Simulation summary

compound  symmetry  system  functional  remark  result
AgCu2PS4  Pmn21  N on S's site, site 2a at 0 0.13 0.59  r²SCAN with HSE06 band edges  further charges may be stable  ZPL (e⁻ capture at q = 0) 1.98 eV; relaxation energy for electron capture in charge state 0 0.16 eV; ⟨ħω⟩ (e⁻ capture, initial q = 0) 51 meV; classical CC-diagram barrier to nonradiative electron trapping by a defect of charge 0 5.37 eV; Eem (radiative e⁻ capture, initial charge 0) 1.82 eV; PL FWHM (300 K, electron capture, initial charge 0) 0.24 eV
α-BeCl2  Ibam  Mg on Be's site  r²SCAN+rVV10 with HSE06 band edges  -  number of unpaired electrons per defect of charge +1 1; number of unpaired electrons per defect of charge 0 0.00; number of unpaired electrons per defect of charge -1 1
tetragonal BaO2  No. 139  (110) slab, BaO2 termination above BaO2, from the bulk band edges  r²SCAN  -  IP 3.54 eV
BiO4Ta  No. 52  (010) slab, half a plane of Bi termination above O, from the bulk band edges  HSE  -  IP 5.88 eV